{"formula": "aminated monoclinic HfO2(001) with 3.8 × 10¹⁴ cm⁻² bridging NH2 and 3.8 × 10¹⁴ cm⁻² bridging OH", "case": "reaction O-H* + MoF6 → O-MoF5* + HF, 1.06 nm² cell", "xc": "r2SCAN+rVV10", "remark": "the slab has a lower form", "product-state length of the newly formed Mo–O bond [Å]": 1.83}